DFT results

## alpha-Al2O3 (R-3c), Zr on Al's site, charge -1, spin 1, about C3 symmetry
hybrid DFT (HSE06) results
net spin on all the Al atoms: 0.11 electrons
net spin on all the O atoms: 0.57 electrons
net spin on all the Zr atoms: 1.32 electrons